Calculated properties

Formula & System & Method & P–Cd separation averaged over 4 neighbours of the defect's phosphorus atom (64-site supercell, single-k-point sampling) [angstrom] \\
\hline
cadmium telluride & (V_Te–P_Te) defect complex, charge +1, Cs symmetry & RPBE at r²SCAN's lattice & 2.504 \\